## Mg3NpO6 [R-3]
r2SCAN+U results
E_f: -2.96 eV per atom

## MgGeF₄ [C2]
r2SCAN+rVV10 shifted to the HSE06 gap results
direct absorption onset at α = 1 μm⁻¹: 5.67 eV
calculated onset–gap separation (E_onset − E_gap): 0.00 eV
direct absorption onset at α = 10 μm⁻¹: 5.73 eV
direct absorption coefficient at 589 nm: 0.00 per μm
photovoltaic efficiency limit of a 0.5 μm film from direct optical transitions: 0.0 %

## Ca₁₄LaMg [P4/mmm]
r2SCAN results
Ca 3d contribution to N(E_F) in states per eV per Ca atom: 0.63
La 5d contribution to N(E_F) in states per eV per La atom: 1.09
La 4f contribution to N(E_F) in states per eV per La atom: 0.077

## ZnIBr₂ [P1]
r2SCAN+rVV10 results
E_f: -0.72 eV per atom